DFT results

[r2SCAN] ordered Hf0.25Zr0.75O2 in P-1, triclinic: density = 6.85 g/cm³, energy above competing phases = 1 meV/atom, cohesive energy = 7.60 eV/atom
[r2SCAN] PtMoN2 in P-6m2, hexagonal: formation energy = -0.2 eV/atom
[r2SCAN] NpNbC2 in R-3m, rhombohedral: volume = 13 Å³/atom
[r2SCAN] Cs2Ni(CN)4 in C2/m: density = 2.78 g/cm³, energy above competing phases = 55 meV/atom, cohesive energy = 5.27 eV/atom
[r2SCAN] KHf2N3 in P-3m1, trigonal: formation energy = -1.6 eV/atom
[r2SCAN] Li47TcO23N in Pm, monoclinic: formation energy = -1.7 eV/atom
[r2SCAN] Mn2ThU7N16 in Amm2, orthorhombic: net magnetic moment = 0.1 μB/atom
[r2SCAN] Heusler Pd2HfSn in Fm-3m, cubic: density = 12.00 g/cm³, energy above competing phases = 59 meV/atom, cohesive energy = 5.16 eV/atom, states at Fermi level = 0.38 per eV per atom
[r²SCANh] PbY8Ta3O21 in C2, monoclinic: volume = 13 Å³/atom
[r²SCAN, harmonic] CaIr2Si2 in P4/nmm, tetragonal: lowest optical phonon at Γ (negative if imaginary) by r2SCAN = 66 cm⁻¹, highest phonon at Γ without the LO shift by r2SCAN = 430 cm⁻¹, lowest phonon among the waves that double the cell (negative if imaginary) by r2SCAN = 36 cm⁻¹, most imaginary phonon (negative, or 0 if there is none) by r2SCAN = 0 cm⁻¹, top of the phonon spectrum by r2SCAN = 436 cm⁻¹, mean phonon frequency by r2SCAN = 215 cm⁻¹
[rev-vdW-DF2] Ba3Be2Si2 in R-3m, rhombohedral: net magnetic moment = 0.0 μB/atom
[r2SCAN] CaSmHf3N5 in R3m, rhombohedral: volume = 13 Å³/atom
[r²SCAN+rVV10] TlCu2PSe3 in P213, cubic: volume = 25 Å³/atom
[r2SCAN] Ba2Th3Sn3C in P63/mcm, (10-12) surface: surface energy = 0.6 J/m2
[r²SCAN+rVV10] BaAuC4 in P6/mmm, hexagonal: bulk modulus = 97 GPa
[r2SCAN] tetragonal lithium metaborate: density = 2.89 g/cm³, energy above competing phases = -17 meV/atom, cohesive energy = 5.89 eV/atom; vs expt.: LiBO2 (P21/c): density = 2.18 g/cm³
[r2SCAN] V16N17 in P-6m2, hexagonal: net magnetic moment = 0.0 μB/atom
[HSE06] Li17N6H in P31m, trigonal: formation energy = -0.4 eV/atom
[r2SCAN] KLiCuPO4 in P32: calculated band gap = 3.1 eV
[HSE06] Mg5PtV12O36 in P-1: calculated band gap = 2.1 eV
[OFR2] Ni3IrAs4S4 in P1, triclinic: volume = 15 Å³/atom
[HSE06] RbKSi2 in P-42c: calculated band gap = 1.8 eV
[r2SCAN] Sc2Ru in I4/mmm, tetragonal, He in an interstitial position: binding energy of one added He atom = -1.53 eV, volume that one added He atom takes up = 5.9 Å³, change of the cell's net moment with one He atom added = 0.00 μB
[r2SCAN] Sm6Ge2RuS14 in P21, monoclinic: shear modulus = 36 GPa, Young's modulus = 91 GPa
[r2SCAN] Au3In2 in P-3m1, trigonal: net magnetic moment = 0.0 μB/atom
[r²SCAN+rVV10] monoclinic Ga2S3 in Cc: shear modulus = 28 GPa, Young's modulus = 69 GPa
[r²SCAN+rVV10] Ag2In2GeSe6 in Cc, (110) surface (remark: may be polar): surface energy = 0.5 J/m2
[r2SCAN] Cu5Sn4 in P1, triclinic: net magnetic moment = 0.0 μB/atom
[r2SCAN] TcSb in P213: shear modulus = 39 GPa, Young's modulus = 106 GPa
[r²SCAN+rVV10] PtTlPb in P4/nmm, (101) surface: work function = 3.9 eV
[r2SCAN] Ni2Au3Zn2Ga in P4/mmm: net magnetic moment = 0.0 μB/atom
[r²SCAN+U] FeAuO3 in Pnma, orthorhombic: volume = 12 Å³/atom